Computed values

r2SCAN+rVV10 gives the reaction Hf(NMe2)4 → C8H23HfN4* + H* (by C-H scission; Hf(NMe2)4 = tetrakis(dimethylamido)hafnium) at a full inhibitor layer of benzenethiol (bound by PhSH → C6H5* + S* + ½ H2; 1.9 per nm²), less one molecule per cell, on clean Ru(0001) (supercell area of 1.57 nm²) a transition-state Bader charge of the reacting Ru atom of 0.10 e, a transition-state Bader charge of the reacting C atom of 0.18 e and a transition-state Bader charge of the reacting H atom of -0.05 e.